{"compound": "Rh_6 cluster on TiN(111) with O at 100% of the next-layer N sites", "system": "most favorable adsorption geometry found, cluster unreacted with the surface", "method": "r2SCAN+rVV10", "remark": "this method missed its lab check; rests on an intact structure that is metastable against reacting with the surface; an idealized termination", "−E_form per atom of the adsorbed cluster, relative to isolated adatoms (positive = stable) [eV]": 1.19, "detachment energy of one atom to an isolated adatom [eV]": 1.88, "formation energy per metal atom (reference: bulk metal) [eV]": 2.27, "mean adsorption energy per atom relative to free atoms (positive = exothermic) [eV]": 3.52, "fragmentation energy into adsorbed clusters of 4 and 2 atoms [eV]": 3.48, "fragmentation energy into adsorbed clusters of 3 and 3 atoms [eV]": 3.83}
{"compound": "a 3-atom Ir cluster on α-cristobalite SiO2(101) with 4.9 Cl per nm²", "system": "lowest form found, unreacted with the surface", "method": "r2SCAN+rVV10", "remark": "this method missed its lab check; rests on an intact structure that is metastable against reacting with the surface", "−E_form per atom of the adsorbed cluster, relative to isolated adatoms (positive = stable) [eV]": 1.70, "formation energy per metal atom (reference: bulk metal) [eV]": 4.28, "mean adsorption energy per atom relative to free atoms (positive = exothermic) [eV]": 3.30}
{"compound": "Bi 4-atom cluster on dimerized Si(100)-(2×1) carrying a single H on every dimer atom", "system": "most favorable adsorption geometry found, cluster unreacted with the surface", "method": "r2SCAN+rVV10", "remark": "this method missed its lab check; rests on an intact structure that is metastable against reacting with the surface", "−E_form per atom of the adsorbed cluster, relative to isolated adatoms (positive = stable) [eV]": 1.82, "detachment energy of one atom to an isolated adatom [eV]": 3.16}
{"compound": "Ni_2 cluster on hydroxylated α-Al2O3(0001) with 15.3 bridging OH groups per nm²", "system": "most favorable adsorption geometry found, cluster unreacted with the surface", "method": "HSE06+D3(BJ)//r2SCAN+rVV10", "remark": "the same calculation in r2SCAN+rVV10 missed its lab check", "−E_form per atom of the adsorbed cluster, relative to isolated adatoms (positive = stable) [eV]": 0.65, "detachment energy of one atom to an isolated adatom [eV]": 1.30, "mean adsorption energy per atom relative to free atoms (positive = exothermic) [eV]": 1.67}